First-principles data

Q: What does WC give for Pt2NiCu9 (Cmmm, orthorhombic) (+4.5% (001) biaxial strain)?
A: The D(E) averaged from about 0.4 eV below to about 0.4 eV above EF is 0.527 states/eV per atom.

Task: estimate the BEEF-vdW result for PdRuF6 (P-3).
Answer: D(E) averaged from about 0.4 eV below to about 0.4 eV above EF 0.510 states/eV per atom, spin polarisation in the vicinity of the Fermi level -47.25 % and max. atomic spin moment ms 1.022 Bohr magnetons